Calculated properties

- As5 Cu3 Ni1 Sb3 (Pm): PET-OMat-S (machine-learned potential) formation energy per atom 0.01 eV/atom
- B1 silver fluoride: PBEsol ⟨vF⟩ 2.209 10⁵ m/s
- cristobalite-type boron phosphate (I4̄), -1% uniaxial strain along [110]: HSE06 calculated bandgap energy 9.25 eV
- Ge3 N8 Si3 (P6̄), +3% biaxial strain in the (0001) plane, other dimensions held: PBE+D3 (remark: doubtful) harmonic mean of the directional hole effective masses 2.736 m₀
- Mo1 N2 Ti1 (P6₃/mmc): PET-OMat-S (machine-learned potential) compression modulus 304 GPa
- Cu2MnN2 (P-3m1): HSE06 magnetization M 0.56 μB per atom
- MoAlGe (P3212), +2.4% biaxial strain in the (0001) plane, other dimensions held: LDA near-Fermi-level density of states (DOS, window half-width ≈ 0.2 eV) 0.596 states/eV per atom
- Ca2 O6 Sn1 Zr1 (P4/mmm), at 2.5 GPa: rigid-ion Morse (force field) atomic volume 13.3 A^3/atom